First-principles data

amorphous InGaZnO₄ quenched at 3 K/ps, O atom (bonded to 3 Ga; 3.29 Å from the defect) at an O vacancy holding one H (charge -1; as H on metal; the missing O was bonded to 2 In and 1 Zn; nearest metals Zn at 1.4 Å, Ga at 1.5 Å, In at 2.4 Å, Zn at 2.9 Å and Zn at 3.5 Å); DFT (r2SCAN) (remark: such values missed their lab check; a learned potential made the glass; metals trap two of the electrons, and in HSE06 such forms are almost never as stable as charge +1); oxygen-17 quadrupolar coupling C_Q: 4.99 MHz; asymmetry parameter η of the electric field gradient tensor: 0.37